{"compound": "GaAl7N8", "space_group": "Cm", "system": "In on Al's site, an ordered alloy, on the 2a site with 4 N neighbours at a mean 1.90 Å", "method": "DD-RSH-CAM", "sole stable charge state [e]": 0.00}
{"compound": "amorphous In-Zn mixed oxide with a molar In-to-Zn ratio of 2:1", "system": "O atom (bonded to 3 In and 1 Zn; 2.00 Å from the defect) at an O vacancy (charge +2; the missing O was bonded to 3 In and 1 Zn; nearest metals In at 2.1 Å, In at 2.2 Å, Zn at 2.3 Å, In at 2.7 Å and Zn at 3.2 Å)", "method": "DFT (r2SCAN)", "remark": "not checked against measurements; a learned potential made the glass; includes a lasting rearrangement of the glass; without the cell's charged background, about 0.2 eV higher per unit of positive charge; with the core hole its sign may differ", "O 1s XPS binding energy shift (initial-state approximation) referenced to the mean of all O sites in the defect-free film [eV]": 0.15, "initial-state chemical shift of the O 1s XPS binding energy from the same atom's defect-free value [eV]": 0.50}
{"compound": "freestanding Hf0.5Zr0.5O2 membrane with (001) faces and 6 cation layers, derived from the tetragonal P42/nmc polymorph", "system": "indexed on a 3.6 × 3.6 × 5.2 Å cell, Hf and Zr in alternate planes, with 2 × (O replaced by NH) on each face per 26 Å² cell", "method": "r²SCAN+rVV10", "remark": "not checked against measurements; it may have no barrier to the lower form; only metastable", "interlayer spacing between cation layers 1 and 2 (numbered from the surface, averaged over both faces) [Å]": 2.576, "interlayer spacing between cation layers 2 and 3 (numbered from the surface, averaged over both faces) [Å]": 2.603, "interlayer spacing between cation layers 3 and 4 (numbered from the surface, averaged over both faces) [Å]": 2.599}
{"compound": "amorphous InGaZnO4 (cooled at 270 K/ps)", "system": "O atom (of a hydroxyl; neighbours Ga at 2.02 Å (which has 5 O), Zn at 2.07 Å (5 O), In at 2.23 Å (5 O); H at 0.974 Å; 0.97 Å from the defect) at interstitial H (charge +1; as a hydroxyl; nearest metals Zn at 2.6 Å, Ga at 2.7 Å, In at 2.7 Å, Zn at 2.7 Å and Zn at 2.8 Å)", "method": "DFT (r2SCAN)", "remark": "such values missed their lab check; a learned potential made the glass", "C_Q(¹⁷O) [MHz]": -6.04, "asymmetry parameter of the nuclear quadrupole interaction": 0.40}
{"compound": "Si2Cl6 adsorbed on CoSi2(110) exposing both Co and Si atoms", "method": "rev-vdW-DF2", "remark": "this method missed its lab check", "adsorption energy (negative values indicate binding) [eV]": -0.58, "energy of formation from HCl(g), SiH4(g) and H2(g) [eV]": -5.33}
{"compound": "interstitial H in amorphous In-Zn oxide (In:Zn = 5:1)", "system": "charge -1, as a hydroxyl whose O is bonded to In at 2.10 Å, In at 2.23 Å, In at 2.30 Å, with the next O 2.25 Å from H", "method": "DFT (r2SCAN)", "remark": "a learned potential made the glass; this method's wavenumbers just missed their lab check", "ν_O-H (harmonic) [cm⁻¹]": 3581, "d(O–H) [Å]": 0.974, "H Bader charge [e]": 0.58}
{"compound": "wurtzite AlN with 16.7% In on the cation sublattice, the In atoms filling neighboring basal planes in turn", "system": "stress-free, Al40In8N48 cell, uniform polarization reversal through the layered hexagonal structure", "method": "r²SCAN+rVV10", "mean anion displacement relative to the cations [Å]": 1.254, "average effective charge carried by an anion during switching [e]": -2.95}
{"compound": "bare (100) face of TiN", "system": "surface Ti atom (bonded to 5 N, and to N of the adsorbate; 0.1 Å above the adsorbate-free surface's top heavy atom) beside the adsorbed product of the step HfCp(NMe2)3 → Hf(C5H5)(NMe2)2* + NMe2*, coverage 0.86 per nm²", "method": "r²SCAN ΔSCF on r²SCAN+rVV10 geometries", "remark": "its lab check passed, but had no case like this; the program warned about the relaxation's electronic state; the product may have lower forms", "Ti 2p3/2 binding energy shift relative to the substrate peak [eV]": 0.50, "Ti 2p3/2 CLS in the initial-state approximation, relative to the substrate peak [eV]": 0.49, "Ti 2p3/2 XPS shift due to final-state effects, measured from the substrate's own peak [eV]": 0.01}
{"compound": "aq. reaction producing SiF(OH)(SiH3)(SnH3) + H2 from HF + SiH(OH)(SiH3)(SnH3)", "system": "undissociated molecules at 1 mol/L in pure water, no explicit solvent", "method": "DLPNO-CCSD(T)/CBS//B3LYP-D4 plus ωB97M-V/SMD solvation", "remark": "checked against only a few measurements; the continuum hydrates HF too weakly", "ΔG_rxn at 25 °C [kJ/mol]": -104.6}
{"compound": "In2O3 in the amorphous state", "system": "O atom (bonded to 3 In at 2.06 to 2.13 Å), defect-free, quenched sample 4", "method": "DFT (r2SCAN)", "remark": "such values missed their lab check; a learned potential made the glass", "C_Q(¹⁷O) [MHz]": 5.30, "asymmetry parameter of the nuclear quadrupole interaction": 0.55}
{"compound": "amorphous-phase Cu65N35", "system": "melt-quenched", "method": "DFT-PBEsol", "remark": "some light atoms bonded to each other; partly a metal with trapped N2 molecules; its elements have begun to separate, so it may depend on the cell's size; not fully relaxed; a learned potential made the glass", "volumetric mass density [g cm⁻³]": 5.80}
{"compound": "α-PbO2-type TiO2 supercell (8 formula units) containing 1 Ca on the Ti sublattice and 1 oxygen vacancy", "system": "lowest arrangement found, stress-free, space group P1", "method": "r²SCAN+rVV10", "remark": "not checked against measurements; the α-PbO2-type cell is partly reconstructed; the α-PbO2-type cell's phonons weren't tested", "smallest unit-cell parameter [Å]": 4.671, "middle lattice parameter [Å]": 5.029, "largest of the lattice constants a, b and c [Å]": 5.355, "V/Z [Å³]": 31.25, "maximum atomic displacement from ideal positions [Å]": 1.03}
{"compound": "gas-phase dissociation SnEt3 → SnEt2 + C2H5", "method": "CCSD(T)//ωB97X-D3(BJ)", "remark": "not checked against measurements", "0 K bond dissociation energy [eV]": 1.54}
{"compound": "elemental tantalum (Ta)", "space_group": "#229", "system": "in shear on (110) along [001], other stresses relaxed", "method": "DFT (r2SCAN)", "remark": "past the first instability in r2SCAN", "strain normal to the shear plane at 17.5% shear strain [%]": 2.1, "strain normal to the shear plane at 21% shear strain [%]": 3.5, "strain normal to the shear plane at 24.5% shear strain [%]": 5.0, "strain normal to the shear plane at 28% shear strain [%]": 6.8, "strain normal to the shear plane at 31.5% shear strain [%]": 8.9, "strain normal to the shear plane at 35% shear strain [%]": 10.5}
{"compound": "reaction Al(CH3)3* → Al(CH3)2* + CH3* on Al/Ni-terminated NiAl(110) precovered with 2.4 acac per nm²", "system": "1.64 nm² cell, acac: acetylacetonate", "method": "harmonic transition-state theory on optB88-vdW//rev-vdW-DF2", "remark": "the same calculation in rev-vdW-DF2 missed its lab check on clean surfaces' barriers; may be too fast, as any rise to the separated fragments isn't counted", "log10 k_fwd (s⁻¹) at 200 °C": 9.9, "log10 k_fwd (s⁻¹) at 300 °C": 10.5, "log10 k_fwd (s⁻¹) at 400 °C": 10.9, "common logarithm of the reaction probability per surface collision from the gas phase at 300 °C, layer blocking not included": -3.2}
{"compound": "one Hf atom on freestanding single-layer h-BN with an isolated B monovacancy", "method": "RPBE on r²SCAN+rVV10 geometries", "remark": "the same calculation in r2SCAN+rVV10 missed its lab check", "binding energy at the most stable site, relative to the free atom (positive = bound) [eV]": 11.73, "transition-state energy for penetration relative to the free atom [eV]": -9.67, "energy at the most stable site relative to an adatom on the pristine sheet [eV]": -11.61, "energy change from an adatom on the pristine sheet to the transition state for crossing the sheet [eV]": -9.55}
{"compound": "2H-tungsten(IV) sulfide", "space_group": "#194", "system": "substitutional Cr impurity at the W site", "method": "hybrid DFT (HSE06)", "remark": "unreliable, as a larger cell changes the relaxation energy greatly; this method missed its lab check on levels", "mean phonon energy of the q → q + 1 hole-capture transition with q = -1 [meV]": 24}
{"compound": "molybdenum (Mo)", "space_group": "#229", "system": "in shear on (123) along [11-1], other stresses relaxed", "method": "DFT (r2SCAN)", "deformation energy (1.4% strain in shear) [meV/atom]": 1.3, "deformation energy (3.5% strain in shear) [meV/atom]": 8.1, "deformation energy (7% strain in shear) [meV/atom]": 32.1, "deformation energy (10.5% strain in shear) [meV/atom]": 69.6, "deformation energy (14% strain in shear) [meV/atom]": 117.3, "deformation energy (17.5% strain in shear) [meV/atom]": 171.4}
{"compound": "amorphous In-Ga-Zn oxide (In:Ga:Zn = 1:1:2)", "system": "O atom (bonded to 2 In and 2 Zn; 3.28 Å from the defect) at an O vacancy (charge 0; the missing O was bonded to 1 Ga and 2 Zn; nearest metals Ga at 1.5 Å, Zn at 1.6 Å, Zn at 2.0 Å, Zn at 3.5 Å and Zn at 3.6 Å)", "method": "LAK on r²SCAN geometries", "remark": "such values missed their lab check; a learned potential made the glass; the sign means little, as η is near 1", "C_Q(¹⁷O) [MHz]": 2.10}
{"compound": "amorphous phase of In-Ga-Zn-O with 1:3:2 cation stoichiometry", "system": "O vacancy (charge +1; the missing O was bonded to 2 In, 1 Ga and 1 Zn; nearest metals In at 1.7 Å, Ga at 1.8 Å, Zn at 2.6 Å, In at 2.6 Å and Ga at 3.7 Å)", "method": "HSE06 on r²SCAN geometries", "remark": "not checked against measurements; a learned potential made the glass; this form is never the stable one in HSE06", "rms EPR linewidth ΔB_rms (whole pattern, In, Ga and H hyperfine structure) [mT]": 326.2, "overall ESR hyperfine broadening from In, Ga and H nuclei (standard deviation σ, single dominant nucleus excluded) [mT]": 8.7, "fractional spin participation ratio in a supercell of approximately 170 atoms": 0.043}
{"compound": "m-zirconium oxide", "system": "substitutional Cr impurity at the Zr site, net spin 1 μB at charge +1 and 2 μB at charge 0", "method": "DD-r²SCAN", "remark": "such values missed their lab check", "vertical photoluminescence energy for electron capture at charge +1 [eV]": 3.65}
{"compound": "the gas-phase ligand exchange InCl3 + BH3 → InHCl2 + BH2Cl", "method": "ωB97X-D3(BJ)", "r_In–H (new bond in product 1) [Å]": 1.69, "Mayer's bond order for the new indium-hydrogen bond in the first-listed product": 0.95, "first product's Hirshfeld charge on indium [e]": 0.62}
{"compound": "isolated Cu adatom on 2 ML of pseudomorphic Cu on Ir(111)", "method": "transition-state theory on RPBE with r²SCAN+rVV10's prefactor", "remark": "not checked against measurements; the added element's arrangement is assumed; only a scale, as the barrier is under 3 kT", "site-to-site jump frequency per path along the easiest direction at 25 °C [s⁻¹]": 2.4e+11, "site-to-site jump frequency per path along the easiest direction at 100 °C [s⁻¹]": 3.7e+11, "site-to-site jump frequency per path along the easiest direction at 250 °C [s⁻¹]": 6.2e+11, "site-to-site jump frequency per path along the easiest direction at 400 °C [s⁻¹]": 8.3e+11}
{"compound": "bare Ru(0001) surface", "system": "band of the rock of CH2 bonded to C and three Ru (one mode per cell) at the reacting site before the step Et* + H* → C2H6 (earlier: C2H6 dissociates at a bond to H), 1.0 nm² cell", "method": "r²SCAN+rVV10", "remark": "not checked against measurements", "integrated IR absorption intensity per cell, polarised along the surface normal [km/mol]": 0.0}